Simulation summary

When a surface Ru atom (bonded to O and 9 Ru, and to Cl of the adsorbate; 1.1 Å below the adsorbate-free surface's top heavy atom; one of 2 alike) beside reacted SnCl4 (split into Cl3Sn (on O and Ru) and Cl (on Ru)) on O(2×2)/Ru(0001) surface with hcp-site O at 1/4 ML coverage (adsorbate coverage of 0.99 per nm²) is calculated with r²SCAN on r²SCAN+rVV10 geometries (remark: other products may be lower), the Bader charge of Ru (ground state) is 0.35 e and the Bader charge of Ru (with the core hole, counting its charge) is 0.02 e.
We ran PBE0-D3(BJ) on the gas-phase reaction TaCl4(OiPr) → TaCl4(OH) + propene (remark: not checked against measurements) and found that its reaction enthalpy at 298 K is 99.3 kJ/mol and its reaction entropy at 298 K and 1 bar is 177 J/(mol K).
We ran HSE06 on interstitial Ru in diamond cubic Si in Fd-3m (charge 0, spin 1, about Td symmetry, nucleus: Si with 4 Si at 2.33 to 2.35 Å, 4.79 Å from the atom with the most spin, mean of 4 alike) and found that its net spin on the atom (in its Voronoi cell) is 0.001 electrons, its net s spin on the atom (in its PAW sphere) is -0.001 electrons, its net p spin on the atom (in its PAW sphere) is -0.003 electrons and its net d spin on the atom (in its PAW sphere) is 0.002 electrons.
We ran ωB97M-V//ωB97X-D3(BJ) on gaseous InMe(OMe)2 (name: dimethoxo(methyl)indium) and found that its change in the cation's energy on relaxing from the neutral's geometry is -0.85 eV.
We ran r²SCAN+rVV10 on (benzene)(1,3-cyclohexadiene)ruthenium adsorbed on diamond(100)-(2×1), with one H on each dimer atom (molecular adsorbate, areal density 0.99 nm⁻²) and found that its deformation energy of the surface is 0.00 eV, its deformation energy of the adsorbate is 0.00 eV, its interaction energy of the deformed adsorbate and surface is -0.53 eV and its nonlocal dispersion term of the adsorption energy is -0.49 eV.
When Na on In's site in bixbyite In2O3 in Ia-3 (charge 0, on the In site with 6 O at 2.13 to 2.23 Å, atom: In with 5 O at 2.08 to 2.21 Å, 3.4 Å from the defect) is calculated with HSE06 ΔSCF on r²SCAN geometries (remark: such values missed their lab check, which had only other elements), the core-level In 3d binding-energy shift (relative to the same site in the perfect crystal) is 0.17 eV and the core-level In 3d binding-energy shift (relative to the mean over In's sites in the perfect crystal) is 0.19 eV.
When an O atom (bonded to 1 In, 1 Ga and 2 Zn; 2.10 Å from the defect) at an O vacancy holding one H (charge +1; as H on metal; the missing O was bonded to 3 Ga and 1 Zn; nearest metals Ga at 2.1 Å, Zn at 2.2 Å, Ga at 2.4 Å, Ga at 2.5 Å and Ga at 3.1 Å) in amorphous InGaZnO4 of low density (5.53 g/cm³) is calculated with r2SCAN (remark: such values missed their lab check; a learned potential made the glass; the structure isn't a minimum in HSE06), the quadrupole coupling C_Q of ¹⁷O is -1.94 MHz and the field-gradient asymmetry η is 0.43.
We ran r²SCAN on HSE06 geometries on N_i in m-zirconium dioxide (charge 0, spin 1/2, about C1 symmetry, nucleus: N with 1 O at 1.38 Å and 3 Zr at 2.20 to 2.74 Å, part of the defect and with the most spin) (remark: this charge is never the stable one; in a test radical the isotropic part was over 25% off the all-electron value) and found that its isotropic ¹⁴N hyperfine coupling a is 44.9 MHz and its axial ¹⁴N hyperfine coupling b (A∥ = a + 2b) is 37.2 MHz.
We ran harmonic transition-state theory on optB88-vdW//rev-vdW-DF2 on *CH3CH(CH3)O → *CH3C(CH3)O + *H over Mo(110) (remark: the same calculation in rev-vdW-DF2 missed its lab check on barriers) and found that its log10 of the forward rate constant in s⁻¹ (200 °C) is 4.9, its log10 of the forward rate constant in s⁻¹ (300 °C) is 6.3, its log10 of the forward rate constant in s⁻¹ (400 °C) is 7.3 and its log10 of the backward rate constant in s⁻¹ (300 °C, per site at unit coverages) is 5.8.
We ran r²SCAN-D4//ωB97X-D3(BJ) (ωB97X-V for some structures) on the gas-phase reaction Ru(C6H6) + Si(OH)4 → RuH(OSi(OH)3)(C6H6) (second reactant: a molecular model of a silanol, in a model with no Si-H; surface modeled: silica) (remark: not checked against measurements; another of the model's groups binds in the highest saddle, which may lie too low) and found that its activation enthalpy at 298 K (from separated reactants, singlet path) is -48.3 kJ/mol.
When the reaction SiHF2* → SiHF* + F* on Rh(111) is calculated with r²SCAN+rVV10//rev-vdW-DF2 (remark: not checked against measurements; the slab's lower magnetic state isn't used), the reaction energy (each species adsorbed separately) is 0.87 eV.
We ran PBE0-D3(BJ)/SMD//B3LYP-D4 on the aqueous cleavage of the Si-O bond of SiF3-OSO2OH (a cluster model of SiO2 in sulfuric acid) by HF2⁻ (3 further explicit waters, etchant at 1 mol/L, associative path) (remark: this method missed its lab check; the change with temperature is unreliable) and found that its log10 of the Eyring rate per bond in s⁻¹ (80 °C, 1 mol/L of etchant) is 9.3.